Simulation summary

Ir2EuGe2 (I4/mmm), lattice fixed to that of CaIr2Ge2; r2SCAN; magnetization M: 1.38 μ_B/atom
MgMn3SeTe3 (C2); LDA; magnetization M: 0.00 μ_B/atom